Formula, Space group, Theory, Remark, Formation enthalpy [eV atom⁻¹]
Sc7Pd2Te2, Imm2, WC, doubtful: it includes the strain energy of another functional's geometry, -0.82
Cr₄MoTa₅, P4/mmm, r2SCAN meta-GGA, -, 0.05